With DFT (r2SCAN), we obtain for GaBAs2 in R3m (+2.4% biaxial strain in the (0001) plane, other dimensions held) a strain-induced change in total energy of 13.76 meV/atom and a mean in-plane stress σ∥ (positive = tensile) of 4.820 GPa. Calculations on galena (PbS) in Fm3̄m (+3% equibiaxial strain in (001)) with DFT (PBEsol) yield a strain-induced change in total energy of 20.42 meV/atom and a mean in-plane stress σ∥ (positive = tensile) of 3.965 GPa.